First-principles data

Q: What does r2SCAN ΔSCF on r2SCAN+rVV10 geometries give for a Si atom (in C3H9Si; bonded to 3 C, and to O of the surface) of the adsorbed product of the step O-H* + SiMe3(NMe2) → O-SiMe3* + HNMe2 on α-cristobalite SiO2(101) slab terminated by 2.4 Me3SiO and 2.4 OH groups per nm² of surface (surface coverage 0.61 nm⁻²) (remark: not checked against measurements; one of several forms of this termination; the product may have lower forms)?
A: The Si 2p3/2 XPS chemical shift vs. Si bonded to N and 3 C in gas-phase DMATMS is -0.17 eV, the initial-state part of the Si 2p3/2 shift (relative to Si bonded to N and 3 C in gaseous SiMe3(NMe2)) is 0.48 eV and the final-state (screening) part of the Si 2p3/2 shift (relative to Si bonded to N and 3 C in gaseous SiMe3(NMe2)) is -0.65 eV.

Task: estimate the ωB97M-V//ωB97X-D3(BJ) result for the gas-phase dissociation BCl2(NMe3)⁺ → BCl2 + NMe3⁺ (remark: not checked against measurements).
Answer: energy of dissociation at 0 K 4.13 eV

Task: estimate the HSE06 + Boltzmann transport with a constant relaxation time result for HfMoGe in Pnma (at the r2SCAN equilibrium geometry, lattice constants ordered b < a < c) (remark: the same calculation in r2SCAN missed its lab check on Hall coefficients for a constant mean free path; a component's sign depends on the scattering that is assumed).
Answer: weak-field ordinary Hall coefficient at 295 K with the magnetic field along the a axis -1.21 ×10⁻¹⁰ m³/C, weak-field ordinary Hall coefficient at 295 K with the magnetic field along the b axis -10.4 ×10⁻¹⁰ m³/C, ordinary Hall resistivity per unit field ρ_H/B at 295 K for weak B along c (negative for electron-like conduction) 3.59 ×10⁻¹⁰ m³/C and direction-averaged ordinary low-field Hall coefficient R_H at 295 K (negative for electrons) -2.69 ×10⁻¹⁰ m³/C

Task: estimate the r2SCAN-D4//ωB97X-D3(BJ) result for the gas-phase dissociative ionization e⁻ + PhPO3H2 → C6H6O3P⁺ (SMILES [O]P(=O)(O)c1ccccc1) + H + 2 e⁻ (parent molecule: phenylphosphonic acid) (remark: not checked against measurements; a ground state's spin is unsure).
Answer: minimum energy thermochemically required for the reaction at 0 K 14.15 eV

Q: What does RPBE give for a zinc atom occupying an aluminum lattice site (ZnAl) in B2 NiAl (remark: not checked against measurements)?
A: The defect relaxation volume is 0.2 Å^3, the strain derivative of the formation energy under tensile biaxial strain in the (001) plane is -1 meV/% and the dE_f/dε (uniaxial stress ∥ [100], tensile ε > 0) is 0 meV/%.

Q: What does hybrid DFT (HSE06) give for V_O + H near the interface of a-SiO2 on a-InGaZnO4 (model 2) (0.5 Å deep in a-InGaZnO4, measured from interface 1) (remark: one site in one model; the passivant doesn't stay bonded at the defect; includes a wider rearrangement of the stack; this method missed its lab check)?
A: The (+3/+1) charge transition level above the a-InGaZnO4 VBM is 2.45 eV.

Task: estimate the hybrid DFT (HSE06) result for Sc on Al's site next to a vacancy of Al in α-Al2O3 in R-3c (in the lowest form on its migration path) (remark: a rival form or path lies close; not checked against measurements).
Answer: relaxation volume for q = -3, E_F at the VBM 14.0 Å^3 and relaxation volume at charge -3, Fermi level at the bottom of the conduction band -10.7 Å^3

Q: What does harmonic transition-state theory on rev-vdW-DF2 give for the surface step SiH2F2(ads) → SiH2F(ads) + F(ads) on CsCl-structured RuSi(110) with mixed Ru/Si termination (remark: this method missed its lab check on barriers; it probably has a faster way to split)?
A: The base-10 logarithm of the forward reaction rate constant in s⁻¹ at 200 °C is 0.4, the base-10 logarithm of the forward reaction rate constant in s⁻¹ at 300 °C is 2.6, the base-10 logarithm of the forward reaction rate constant in s⁻¹ at 400 °C is 4.1, the log10 of the backward rate constant in site⁻¹ s⁻¹ at 300 °C and unit coverages is 8.8 and the log10 of the reactive sticking probability at 300 °C is -0.5.

Q: What does optB88-vdW//rev-vdW-DF2 give for the reaction HBr* → Br* + H* on Si-terminated C54-TiSi2(111) precovered with 8.8 Br per nm² (1.36 nm² cell) (remark: the same calculation in rev-vdW-DF2 missed its lab check on clean surfaces' barriers; the surface itself rearranges; the layer has a lower arrangement that the search missed; the layer rearranges into a higher form than its reference, and a lower one may exist; the search may have missed a lower arrangement of the layer; may include a further rebuilding of the surface; the layer is metastable)?
A: The activation energy of the reverse reaction from the separately adsorbed products is 2.03 eV.

Task: estimate the ωB97M-V/SMD//B3LYP-D4 result for the rupture of the Si–N bond of Si(NH2)2(OH)-NHSiH3 (a model cluster for silicon nitride) by a water molecule with the aid of the F⁻ anion in aqueous solution (plus 3 explicit H2O, etchant conc. 1 M, proceeding associatively) (remark: this method missed its lab check).
Answer: electronic energy of the pre-reaction complex with respect to the separated reactants -54.4 kJ mol⁻¹, electronic energy of the Si–O bond-forming first transition state with respect to the separated reactants -0.2 kJ mol⁻¹, electronic energy of the first intermediate (adduct) relative to the separated reactants -11.0 kJ mol⁻¹, electronic energy of the transition state involving 2 hydrogen transfers (TS2) referenced to the infinitely separated reactants 1.0 kJ mol⁻¹, electronic energy of the second reaction intermediate (adduct) measured from the reactants at infinite separation -75.5 kJ mol⁻¹ and third-step (H transfer) transition-state electronic energy relative to the reactants at infinite separation -20.4 kJ mol⁻¹

Task: estimate the ωB97M-V//ωB97X-D3(BJ) result for gaseous ReO(OMe)⁻ (anion of: methoxooxorhenium).
Answer: spin multiplicity of the ground state 2

Q: What does B2GP-PLYP-D3(BJ)//ωB97X-D3(BJ) give for electron-impact ion-pair formation from gas-phase WHCl4 giving WHCl3⁺ and Cl⁻ (remark: not checked against measurements)?
A: The minimum energy thermochemically required for the reaction at 0 K is 7.59 eV.

Task: estimate the hybrid DFT (HSE06) result for interstitial O near the interface of amorphous HfO2 on amorphous In3GaZn2O8 (0.4 Å into the amorphous In3GaZn2O8 from interface 1, bonded to 1 Hf + 1 O + 2 Zn at charge 0, bonded to 2 In + 2 Zn at charge -2) (remark: one site in one model).
Answer: net spin moment, q = -1 1 Bohr magnetons, d(O–Zn), shortest bond of the O atom, q = -1 1.942 angstrom, partial charge of the oxygen atom from intrinsic atomic orbitals, charge state -1 -1.07 e and maximum Hirshfeld spin moment on a single atom (O), charge state -1 0.71 Bohr magnetons

Task: estimate the PBEsol on r2SCAN+rVV10 geometries result for a free-standing (111) film of 8 cation layers cut from polar orthorhombic (Pca21) HfO2 (polar axis c, in-plane lattice relaxed, with areas as cut, bare) (remark: not checked against measurements; includes the effect of the field from its faces' net charge).
Answer: surface excess energy per unit area relative to the parent crystal, averaged over both sides 1.519 J m⁻² and energy difference E − E_m (m: bulk monoclinic P21/c phase) 326.2 meV per cation

Task: estimate the r2SCAN with HSE06 band edges result for Zr on Al's site in YAl3N4 in Cm (an ordered alloy, on the 2a site with 4 N neighbours at a mean 1.95 Å) (remark: a further charge may be stable; this method missed its lab check).
Answer: q_max (stable charge states) 1 e and minimum stable charge q_min 0.00 e

Task: estimate the ωB97M-V//ωB97X-D3(BJ) result for the gas-phase dissociation SiClBr3⁻ → SiBr3 + Cl⁻ (remark: not checked against measurements).
Answer: energy of dissociation at 0 K 2.11 eV